First-principles data

IrI2 adsorbed on Al/Ir-terminated IrAl(110); optB88-vdW//rev-vdW-DF2 (remark: the same calculation in rev-vdW-DF2 missed its lab check); formation energy relative to Ir(s), HI(g) and H2(g) -2.61 eV
short-circuited Ru(0001)/ZrO2(111)/Ru(0001) capacitor with a polar Pca2_1 film, 6 cation layers, hexagonal close-packed Ru strained into lattice match with the film, sharp-interface monodomain model, P relative to Fm-3m fluorite; LDA on r2SCAN+rVV10 geometries (remark: not checked against measurements); out-of-plane electric field in the film (negative when opposite to the polarization) 1.3 MV/cm
ZnInGaO4 (IGZO) in R3m, no. 160, Ta_Ga, μ_i = μ_i(pure element) for every species; HSE06 (remark: a hybrid suits this metal reservoir poorly; not checked against measurements); defect formation energy at mid-gap -3.83 eV; defect charge state q (E_F at midgap) 2 e; formation energy in the +2 charge state with the Fermi level at the valence band maximum -6.87 eV
RhNiP in P-62m, no. 189, at the r2SCAN equilibrium geometry; r2SCAN + SOC + Boltzmann transport with a constant relaxation time (remark: the same calculation in r2SCAN missed its lab check on Hall coefficients for a constant mean free path; the mean Hall coefficient's sign depends on the scattering that is assumed); ordinary R_H at 295 K (H ∥ a, low-field limit, negative if electron-like) 1.45 ×10⁻¹⁰ m³/C; low-field ordinary Hall coefficient R_H at 295 K for B ∥ c -2.72 ×10⁻¹⁰ m³/C; ordinary R_H at 295 K (low-field limit, directional average, negative if electron-like) 0.059 ×10⁻¹⁰ m³/C